HSE06 run on RhAlCl6, Co-on-Rh substitution (Co_Rh) in a sheet, on 1 of 4 sublattice sites (remark: doubtful: it includes the strain energy of another functional's geometry) finished: substitution energy = 0.18 eV
PET-OMAD-S (machine-learned potential) run on tetragonal HfRhPtAl (I-4m2, no. 119), Sc-on-Hf substitution (Sc_Hf), on 1 of 8 sublattice sites finished: substitution energy = -0.41 eV
PET-MAD-S 1.6 (machine-learned potential) run on tetragonal SnHg3Se4 (I-42m, no. 121), Li-on-Hg substitution (Li_Hg) (site 2 of 2), on 1 of 12 sublattice sites finished: substitution energy = -2.13 eV
MACE-MPA-0 (machine-learned potential) run on cubic YbIr2 (Fd-3m, no. 227), Ca-on-Yb substitution (Ca_Yb), on 1 of 8 sublattice sites finished: substitution energy = 0.40 eV